First-principles data

DFT-r2SCAN predicts that Y2Ir2In (space group Immm) has a free-carrier plasma frequency of 3.75 eV, an rms Fermi velocity ⟨v_F²⟩^(1/2) of 4.19 ×10⁵ m/s, a ρλ of 15.8 ×10⁻¹⁶ Ω m², a min. plasma freq. of 2.96 eV, a largest principal plasma frequency of 4.59 eV and a resistivity × MFP along the best axis of 11.2 ×10⁻¹⁶ Ω m². DFT-r2SCAN gives FeSn2 (space group I4/mcm) a free-carrier plasma frequency of 2.79 eV, an rms Fermi velocity ⟨v_F²⟩^(1/2) of 5.68 ×10⁵ m/s, a ρλ of 37.5 ×10⁻¹⁶ Ω m², a min. plasma freq. of 2.51 eV, a largest principal plasma frequency of 2.92 eV and a resistivity × MFP along the best axis of 35.7 ×10⁻¹⁶ Ω m². DFT-r2SCAN predicts that In5Pd4Sr2 (space group Fmmm) has a free-carrier plasma frequency of 4.41 eV, an rms Fermi velocity ⟨v_F²⟩^(1/2) of 5.92 ×10⁵ m/s, a ρλ of 16.4 ×10⁻¹⁶ Ω m², a min. plasma freq. of 3.86 eV, a largest principal plasma frequency of 4.86 eV and a resistivity × MFP along the best axis of 14.2 ×10⁻¹⁶ Ω m². DFT-r2SCAN predicts that Au2Zn2Zr (space group Cmcm) has a free-carrier plasma frequency of 4.38 eV, an rms Fermi velocity ⟨v_F²⟩^(1/2) of 6.47 ×10⁵ m/s, a ρλ of 17.8 ×10⁻¹⁶ Ω m², a min. plasma freq. of 3.19 eV, a largest principal plasma frequency of 5.21 eV and a resistivity × MFP along the best axis of 13.4 ×10⁻¹⁶ Ω m².